First-principles data

When C_Mg in cubic ordered Mg0.75Cd0.25Te (space group P-43m, no. 215) (an ordered alloy) is calculated with DD-RSH-CAM, the shortest C–Te bond length, q = +2 is 2.24 angstrom, the off-center displacement of C (charge state +2) is 0.06 angstrom, the shortest C–Te bond length, q = +1 is 2.32 angstrom, the off-center displacement of C (charge state +1) is 0.03 angstrom, the shortest C–Te bond length, q = -1 is 2.15 angstrom and the off-center displacement of C (charge state -1) is 1.82 angstrom.